{"formula": "SiOCH model surface of methylated a-SiO2 (2.8 Si-CH3/nm², 1.4 OH/nm²)", "case": "trimethylamine adsorbed, 1.45 nm² cell", "xc": "r²SCAN+rVV10", "remark": "one patch of a glass that a learned potential made; the slab may have a lower form", "shortest distance from the molecule's N to the surface's H [Å]": 1.62, "net Bader charge of the adsorbed molecule [e]": 0.09}
{"formula": "low-density a-InGaZnO4 (ρ = 5.53 g/cm³)", "case": "O atom (bonded to 4 In; 3.51 Å from the defect) at interstitial H (charge -1; as a hydroxyl; nearest metals Ga at 2.3 Å, Zn at 2.4 Å, Zn at 2.7 Å, Ga at 2.8 Å and In at 2.9 Å)", "xc": "r²SCAN", "remark": "not checked against measurements; a learned potential made the glass; metals trap two of the electrons, and in HSE06 such forms are almost never as stable as charge +1; without the cell's charged background, about 0.2 eV higher per unit of positive charge; with the core hole its sign may differ", "initial-state O 1s binding-energy shift (relative to its element's mean in the defect-free film) [eV]": -0.08, "initial-state O 1s binding-energy shift (relative to the same atom without the defect) [eV]": 0.01}
{"formula": "the reaction PF2O* → PFO* + F* on Mo(110)", "xc": "RPBE//rev-vdW-DF2", "remark": "not checked against measurements", "reaction energy (each species adsorbed separately) [eV]": -0.50}
{"formula": "hydroxylated monoclinic ZrO2(-111), with 4.5 bridging OH per nm²", "case": "reaction O-H* + MoOF4 → O-MoOF3* + HF, 1.33 nm² cell", "xc": "r²SCAN+rVV10", "Bader charge of the reacting O atom at the transition state [e]": -1.14, "Bader charge of the reacting H atom at the transition state [e]": 0.71, "Bader charge of the reacting Mo atom at the transition state [e]": 2.89, "Bader charge of the reacting F atom at the transition state [e]": -0.72}
{"formula": "o-HfO2", "sg": "Pca2_1, No. 29", "case": "O vacancy defect, on the O site with 4 Hf neighbours at a mean 2.18 Å, net spin 1 μB at charge -1 and 0 μB at charge -2", "xc": "r²SCAN", "remark": "this method missed its lab check", "transition level above valence band (-1/-2) [eV]": 4.71, "transition level below conduction band (-1/-2) [eV]": 0.23}
{"formula": "Ru–CH3C(CH)C(CH2)CH3 bond cleavage in Ru(CH3C(CH)C(CH2)CH3)(CO)3*, yielding Ru(CO)3* and CH3C(CH)C(CH2)CH3*, on Ru(10-11)", "xc": "rev-vdW-DF2", "remark": "this method missed its lab check", "activation barrier from the adsorbed reactant [eV]": 0.26}
{"formula": "(2×1)-reconstructed Si(100) surface with one Si–OH and one Si–H per dimer, all Si–OH on the same side of the row", "case": "N atom (bonded to 2 C and Zr; accepting an H bond from O; one of 4 alike) of intact adsorbed Zr(NMe2)4, coverage 0.85 per nm²", "xc": "HSE06 ΔSCF on r²SCAN+rVV10 geometries", "remark": "its lab check passed, but had no case like this; at best metastable, as a reacted form is lower", "core-level N 1s binding energy (from the vacuum level of the adsorbate-free surface, calibrated to one measured line) [eV]": 402.04}
{"formula": "V2N", "sg": "P-31m, No. 162", "case": "vacancy-mediated W diffusion, on V's site, paired with a vacancy of V", "xc": "PBEsol on r²SCAN geometries", "remark": "not checked against measurements; a lower path may be missing; activation energies built on it missed their lab check", "migration barrier (in all three dimensions) [eV]": 3.43, "top of the highest hop in which the guest moves (above the lowest guest-vacancy pair) [eV]": 3.10}